r²SCAN predicts that LaO₉V₃ (C222₁, No. 20) (remark: without LO-TO splitting) has a maximum zone-center phonon frequency (no LO-TO splitting) of 995 1/cm.

r2SCAN+rVV10 gives wurtz-stannite AgCd₂GaSe₄ (remark: without LO-TO splitting) a maximum zone-center phonon frequency (no LO-TO splitting) of 249 1/cm.

r²SCAN predicts that NaMg3Al6Si6O18(BO3)3(OH)4 (R3m) (remark: without LO-TO splitting) has a maximum zone-center phonon frequency (no LO-TO splitting) of 3952 1/cm.

r2SCAN+U predicts that MnNbO₆Zr (P4₂nm, No. 102) (remark: has imaginary modes; without LO-TO splitting) has a maximum zone-center phonon frequency (no LO-TO splitting) of 786 1/cm.

r²SCAN gives H₉Li₅Pt₂ (I4/mcm, No. 140) (remark: without LO-TO splitting) a maximum zone-center phonon frequency (no LO-TO splitting) of 2126 1/cm.

r²SCAN gives wollastonite (CaO₃Si) (P1̄, No. 2) (remark: without LO-TO splitting) a maximum zone-center phonon frequency (no LO-TO splitting) of 1070 1/cm.

r²SCAN predicts that O₃W (Pnma, No. 62) (remark: has imaginary modes; without LO-TO splitting) has a maximum zone-center phonon frequency (no LO-TO splitting) of 1063 1/cm.

PBEsol+U predicts that La5V2O12 (C2) (remark: without LO-TO splitting) has a maximum zone-center phonon frequency (no LO-TO splitting) of 738 1/cm.